First-principles data

- VBO4 (space group P21): DFT (r2SCAN) crystal density 2.51 g/cm3, E_coh 6.16 eV atom⁻¹
- ordered Cs1.875Rb0.125SnBr1.5Cl4.5 (space group Pmm2): DFT (r2SCAN) crystal density 3.67 g/cm3, E_compound − E_competing phases 4 meV per atom, E_coh 3.09 eV atom⁻¹